We ran harmonic transition-state theory on optB88-vdW//rev-vdW-DF2 on the reaction Nb(Cp)* → Nb* + (Cp)* on Si-terminated NbSi2(10-12) (remark: the same calculation in rev-vdW-DF2 missed its lab check on barriers; the surface itself rearranges; a much lower path may exist; DFT didn't follow the whole path) and found that its log10 of the reverse reaction rate per site in s⁻¹ at unit coverages and 300 °C is 5.4.

When a free-standing (100) slab of monoclinic (P21/c) HfO2 with 6 cation layers (with 1 × (O replaced by 2 F) on each face per 27 Å² cell) is calculated with one-shot HSE06 on r²SCAN+rVV10 orbitals and geometries (remark: not checked against measurements; the k-mesh can miss a band edge), the electron affinity measured from the bulk E_C to the mean of the two surface vacuum levels is 4.09 eV.

When wurtzite AlN alloyed with B at 20.8% of the cation sites (stress-free, one quasi-random Al38B10N48 cell) is calculated with r²SCAN+rVV10, the average QTAIM atomic charge of Al is 2.50 e, the average QTAIM atomic charge of B is 2.20 e and the average QTAIM atomic charge of N is -2.44 e.

We ran ωB97M-V/C-PCM//B3LYP-D4 on aqueous Si–N bond cleavage in Si(OH)3-NHSiH3 (Si3N4 cluster model) by H2O with the assistance of NH3 (3 further explicit waters, etchant at 1 mol/L, associative path) (remark: this method missed its lab check; in ωB97M-V/SMD it lies below a neighboring minimum, so is no barrier from that side) and found that its Gibbs energy ΔG of transition state 2 (transfer of hydrogen) relative to the infinitely separated reactants at 25 °C is 56.3 kJ/mol and its fourth transition-state free energy with respect to infinitely separated reactants (silicon–nitrogen bond cleavage, 25 °C) is 35.4 kJ/mol.

When the gas-phase dissociation GeCl3(OEt)⁺ → GeCl3⁺ + OEt is calculated with ωB97M-V//ωB97X-D3(BJ) (remark: not checked against measurements; a structure keeps a stray imaginary mode; the ion is at best metastable), the 0 K dissociation energy is 2.01 eV.

We ran r²SCAN on an O atom (neighbours Zn at 1.90 Å (which has 4 O), In at 2.06 Å (5 O), In at 2.11 Å (4 O); 2.69 Å from the defect) at an O vacancy holding one H (charge 0; as H on metal; the missing O was bonded to 1 In, 1 Ga and 1 Zn; nearest metals Ga at 1.7 Å, Zn at 1.9 Å, Zn at 2.9 Å, In at 3.1 Å and In at 3.6 Å) in amorphous InGaZnO4 with a low mass density of 5.24 g cm⁻³ (remark: a learned potential made the glass; it may ionize in a larger cell) and found that its s-orbital spin population in the atom's PAW sphere is 0.010 electrons and its p-projected spin density integrated over the atomic PAW sphere is 0.045 electrons.

When a Cl atom (in ClMoO2; bonded to Mo) of the adsorbed product of the step N-H* + MoO2Cl2 → N-MoO2Cl* + HCl on NH2/H-terminated GaN(10-10) (one NH2 on each top-layer Ga, one H on each top-layer N) (coverage 1.01 per nm²) is calculated with r²SCAN ΔSCF on r²SCAN+rVV10 geometries (remark: not checked against measurements; the product may have lower forms), the Cl 2p3/2 core-electron binding energy shift (ΔCEBE) relative to Cl bound to Mo in an isolated MoO2Cl2 molecule is -4.01 eV, the ΔBE_initial(Cl 2p3/2) vs. Cl bonded to Mo in MoO2Cl2(g) is -2.71 eV and the final-state contribution to the Cl 2p3/2 core-level shift relative to Cl bonded to Mo in gas-phase MoO2Cl2 is -1.30 eV.

When Ni on W's site in free-standing monolayer 2H-WS2 is calculated with rev-vdW-DF2, the equilibrium charge state at midgap is 0.00 e.